crystal; space group; system; theory; remark; surface energy [J/m2]; experiment
Al1 Cd1 In1 O4(11-20) surface; R3m, #160; 6.7-Å-thick slab; DFT (PBE); -; 0.74; -
Lu1 Mg1(11-20) surface; P-6m2, #187; 6.5-Å-thick slab; DFT (PBEsol); -; 0.98; -
Al1 As2 In2 Sb1(010) surface; Imm2, #44; 4.3-Å-thick slab; DFT (PBEsol); -; 0.49; -
N3 Sc2 Y1(001) surface; Cmcm, #63; 4.7-Å-thick slab; DFT (r2SCAN); -; 1.11; -
Hf1 O4 Sr2(010) surface; Pbam, #55; 5.2-Å-thick slab; PET-OMAD-S (machine-learned potential); -; 1.25; -
rock salt lead monotelluride(110) surface; -; 11.5-Å-thick slab; vdW-DF2; doubtful: it includes the strain energy of another functional's geometry; 0.35; -
C1 Ta1 W1(11-20) surface; P3m1, #156; 6.1-Å-thick slab; DFT (PBE); doubtful: it includes the strain energy of another functional's geometry; 3.63; -
β-trisilicon tetranitride(0001) surface; -; 7.3-Å-thick slab; DFT (PBE); -; 2.69; Si3N4 (phase not stated): mean surface energy 1.8 J/m² (clean powder)
MgCdTe2; R3m; (11-20) surface, 11.4 Å film; DFT (r2SCAN); -; 0.33; -
Al1 Ta1(110) surface; P4/mmm, #123; 11.9-Å-thick slab; SevenNet-l3i5 (machine-learned potential); -; 2.00; -
Fe3 Ni2(0001) surface; R-3m, #166; 8.1-Å-thick slab; PET-OMat-S (machine-learned potential); -; 2.22; -
alpha-elemental tantalum(110) surface; -; 4.6-Å-thick slab; MACE-MPA-0 (machine-learned potential); -; 2.22; Ta (bcc, Im-3m): mean surface energy 2.9 J/m² (value for 0 K)